Within HSE06 on r²SCAN geometries, an In atom (bonded to 6 O; 3.16 Å from the defect) at interstitial H (charge -1; as a hydroxyl; nearest metals In at 2.5 Å, In at 2.7 Å, In at 2.8 Å, In at 3.2 Å and In at 3.3 Å) in amorphous 4:1:1 indium-gallium-zinc oxide (remark: such values missed their lab check, which had only other elements; a learned potential made the glass; metals trap two of the electrons, and in HSE06 such forms are almost never as stable as charge +1; includes a lasting rearrangement of the glass) is found to have an indium-115 quadrupolar coupling C_Q of -117 MHz.

An In atom (bonded to 5 O; 3.94 Å from the defect) at an O vacancy holding one H (charge -1; as H on metal; the missing O was bonded to 2 In, 1 Ga and 1 Zn; nearest metals In at 1.7 Å, Ga at 2.0 Å, In at 2.4 Å, Zn at 2.7 Å and Zn at 3.4 Å) in amorphous InGaZnO4 of low density (4.75 g/cm³) was studied in HSE06 on r²SCAN geometries (remark: such values missed their lab check, which had only other elements; a learned potential made the glass; it may ionize in a larger cell; metals trap two of the electrons, and in HSE06 such forms are almost never as stable as charge +1), where its indium-115 quadrupolar coupling C_Q equals -213 MHz.

Within DFT-r2SCAN, an In atom (bonded to 6 O; to 5 O without the defect; 3.41 Å from the defect) at an O vacancy holding one H (charge -1; as H on metal; the missing O was bonded to 1 In and 2 Ga; nearest metals Ga at 1.8 Å, In at 2.4 Å, Ga at 2.8 Å, In at 3.4 Å and Ga at 3.5 Å) in amorphous In-Ga-Zn oxide (In:Ga:Zn = 3:2:1) (remark: such values missed their lab check, which had only other elements; a learned potential made the glass; it may ionize in a larger cell; metals trap two of the electrons, and in HSE06 such forms are almost never as stable as charge +1) is found to have an indium-115 quadrupolar coupling C_Q of -239 MHz and an electric field gradient asymmetry parameter of 0.46.

An In atom (bonded to 5 O; to 4 O without the defect; 2.85 Å from the defect) at an O vacancy (charge +2; the missing O was bonded to 4 In; nearest metals In at 2.3 Å, In at 2.7 Å, In at 2.7 Å, In at 2.9 Å and In at 3.5 Å) in amorphous In-Zn mixed oxide with a molar In-to-Zn ratio of 5:1 was studied in DFT-r2SCAN (remark: such values missed their lab check, which had only other elements; a learned potential made the glass; includes a lasting rearrangement of the glass; the sign means little, as η is near 1), where its indium-115 quadrupolar coupling C_Q equals -218 MHz and its electric field gradient asymmetry parameter equals 0.93.

Within LAK on r²SCAN geometries, an In atom (with a share of the trapped electrons; neighbours O at 2.13, 2.15, 2.23 and 2.28 Å; nearest metal Zn at 2.61 Å; 4.44 Å from the defect) at interstitial H (charge -1; as a hydroxyl; nearest metals Zn at 2.3 Å, In at 2.5 Å, Zn at 2.5 Å, Zn at 2.7 Å and In at 3.0 Å) in amorphous In-Zn mixed oxide with a molar In-to-Zn ratio of 1:1 (remark: such values missed their lab check, which had only other elements; a learned potential made the glass; it may ionize in a larger cell; metals trap two of the electrons, and in HSE06 such forms are almost never as stable as charge +1; includes a lasting rearrangement of the glass) is found to have an indium-115 quadrupolar coupling C_Q of 267 MHz and an electric field gradient asymmetry parameter of 0.73.

An In atom (bonded to 6 O; to 7 O without the defect; 3.96 Å from the defect) at an O vacancy with one H 2.7 Å away (charge -1; as H on metal; the missing O was bonded to 1 In and 3 Zn; the metals nearest to the vacant site are Zn at 1.6 Å, Zn at 1.8 Å, In at 2.0 Å, Zn at 2.2 Å and Zn at 3.1 Å) in amorphous In-Ga-Zn oxide (In:Ga:Zn = 5:1:6) was studied in HSE06 on r²SCAN geometries (remark: such values missed their lab check, which had only other elements; a learned potential made the glass; it may ionize in a larger cell; metals trap two of the electrons, and in HSE06 such forms are almost never as stable as charge +1), where its indium-115 quadrupolar coupling C_Q equals 222 MHz.

Within DFT-r2SCAN, an In atom (bonded to 6 O; 3.74 Å from the defect) at an O vacancy (charge +2; the missing O was bonded to 4 In; nearest metals In at 2.1 Å, In at 2.2 Å, In at 2.4 Å, In at 2.7 Å and In at 3.2 Å) in amorphous In-Ga oxide (In:Ga = 2:1) (remark: such values missed their lab check, which had only other elements; a learned potential made the glass) is found to have an indium-115 quadrupolar coupling C_Q of 278 MHz and an electric field gradient asymmetry parameter of 0.85.

An In atom (bonded to 6 O; 3.58 Å from the defect) at interstitial H (charge +1; as a hydroxyl; nearest metals Ga at 2.4 Å, Ga at 2.5 Å, Ga at 3.2 Å, Ga at 3.2 Å and In at 3.5 Å) in amorphous In-Ga-Zn oxide (In:Ga:Zn = 2:3:1) was studied in LAK on r²SCAN geometries (remark: such values missed their lab check, which had only other elements; a learned potential made the glass; includes a lasting rearrangement of the glass), where its indium-115 quadrupolar coupling C_Q equals -265 MHz.

An In atom (bonded to 6 O; to 5 O without the defect; 3.78 Å from the defect) at an O vacancy holding two H (charge +2; as one H on metal and a hydroxyl; the missing O was bonded to 3 In and 1 Ga; nearest metals Ga at 2.0 Å, In at 2.1 Å, In at 2.2 Å, In at 2.4 Å and In at 3.6 Å) in amorphous In-Ga mixed oxide with a molar In-to-Ga ratio of 3:1 was studied in DFT-r2SCAN (remark: such values missed their lab check, which had only other elements; a learned potential made the glass; the sign means little, as η is near 1), where its indium-115 quadrupolar coupling C_Q equals -133 MHz and its electric field gradient asymmetry parameter equals 0.95.

An In atom (bonded to 5 O; 2.83 Å from the defect) at an O vacancy (charge +2; the missing O was bonded to 1 In and 3 Zn; nearest metals Zn at 2.2 Å, In at 2.2 Å, Zn at 2.3 Å, Zn at 2.3 Å and In at 2.8 Å) in amorphous In-Ga-Zn oxide (In:Ga:Zn = 5:1:3) was studied in DFT-r2SCAN (remark: such values missed their lab check, which had only other elements; a learned potential made the glass), where its indium-115 quadrupolar coupling C_Q equals 308 MHz and its electric field gradient asymmetry parameter equals 0.39.

An In atom (bonded to 6 O at 2.09 to 2.58 Å) in amorphous 10:1:1 indium-gallium-zinc oxide (quenched, defect-free, sample ID 6) was studied in r²SCAN with semicore states (remark: such values missed their lab check, which had only other elements; a learned potential made the glass), where its indium-115 quadrupolar coupling C_Q equals 301 MHz.

An In atom (bonded to 5 O; to 6 O without the defect; 2.83 Å from the defect) at interstitial H (charge -1; as H on metal; nearest metals In at 2.0 Å, In at 2.1 Å, In at 2.4 Å, In at 2.8 Å and In at 3.3 Å) in amorphous-phase In2O3 was studied in HSE06 on r²SCAN geometries (remark: such values missed their lab check, which had only other elements; a learned potential made the glass; usually not the lowest form at this charge), where its indium-115 quadrupolar coupling C_Q equals 238 MHz.